| formula | symmetry | system | method | result |
|---|---|---|---|---|
| MoSSe | - | 2D form, uniaxially strained in-plane by +1.6%, normal to a shortest lattice vector, remaining dimensions unchanged | PBE | orientationally averaged effective hole mass (harmonic average) 3.435 m_0; energy relative to the unstrained structure 2.651 meV per atom; 2D uniaxial stress σ (positive in tension) 1.812 N/m |
| CSi$_7$ | P3m1, #156 | - | r2SCAN | mass density 2.456 g cm⁻³; average nearest-neighbor distance 2.181 Å; cell parameter a 3.661 Å; unit cell dimension c 12.15 Å; average distance from the C site to its 4 nearest neighbors 2.119 Å |
| Li$_2$Si | R$\bar{3}$m, #166 | [0001] axis strained uniaxially by -2% | PBE | density of electronic states g(E) within roughly 0.2 eV on either side of the Fermi level 0.192 states/eV per atom |
| B2 ScAl | Pm-3m | on the lattice of ScPt | PET-OMAD-S (machine-learned potential) | bulk modulus K 101 GPa |